First-principles data

1. ZrTaCl6 [No. 225]: PBE B0 58 GPa
2. TaMo5N6 [No. 12], +1% biaxial strain in the (001) plane: MACE-MPA-0 (machine-learned potential) V/N 10.3 Å3/atom
3. Sn2SeTe [R-3m], at 3 GPa: PET-OMat-S (machine-learned potential) softest optical mode frequency at q = 0 (negative if unstable) 47.85 cm^-1
4. ScInAlN3 [No. 107], +2% uniaxial strain along [110]: PBEsol average transverse strain -0.529 %
5. CaCl2 [No. 225], +1.12% shear strain between [110] and [001]: SevenNet-0 (machine-learned potential) energy difference ΔE with respect to the unstrained lattice 0.027 meV/atom, shearing stress (τ) 0.029 GPa
6. PbCaFeNbO6 [No. 216]: RPBE calculated bandgap energy 0.20 eV
7. Cd2Hg2S3Te [No. 156]: PET-OMat-S (machine-learned potential) softest optical mode frequency at q = 0 (negative if unstable) 19.42 cm^-1
8. layered hexagonal AlN, +1.5% biaxial strain in the (10-10) plane: PBE (remark: doubtful) εs 239.6; vs experimental value: unstrained AlN (P63mc): static permittivity = 9 (approximate)